Calculations on a free-standing (001) slab of polar orthorhombic (Pca21) Hf0.5Zr0.5O2 with 6 cation layers (polar axis c, Hf and Zr in alternate planes, at -3% biaxial strain, with 1 × (OH⁻ added on the positive face and H⁺ added on the negative face) per 25 Å² cell) with r2SCAN+rVV10 (remark: not checked against measurements) yield a surface formation energy (mean of both faces, relative to the equally strained crystal and free H2O at 0 K) of 1.49 J/m2, an energy relative to the bulk monoclinic (P21/c) phase without strain and free H2O at 0 K of 521.5 meV per cation and an energy of the equally strained parent crystal relative to the unstrained bulk monoclinic (P21/c) phase of 136.7 meV per cation.
Calculations on a free-standing (001) film of 6 cation layers cut from monoclinic (P21/c) ZrO2 (with 1 × (O replaced by NH) on each face per 27 Å² cell) with LDA on r2SCAN+rVV10 geometries (remark: not checked against measurements) yield a surface formation energy (mean of both faces, relative to the crystal and free NH3 and H2O at 0 K) of 2.47 J/m2, a total energy referenced to the monoclinic (P21/c) bulk crystal and isolated NH3 and H2O at T = 0 K of 691.0 meV per cation and a surface functionalization energy per O replaced by NH (from the bare film, reactant NH3, byproduct H2O, negative if downhill) of 1.064 eV.
With r2SCAN+rVV10, we obtain for an M-phase (P21/c) HfO2 (-101) film with 8 layers of metal ions and vacuum on both sides (pristine surfaces, ε_biaxial = +1.5%) (remark: not checked against measurements) a surface formation energy (mean of both faces, relative to the equally strained crystal) of 1.76 J/m2, an energy above the unstrained bulk P21/c phase of 508.8 meV per cation, an energy of the equally strained parent crystal relative to the unstrained bulk monoclinic (P21/c) phase of 18.9 meV per cation and an absolute vacuum-level difference between the two surfaces of 0.00 eV.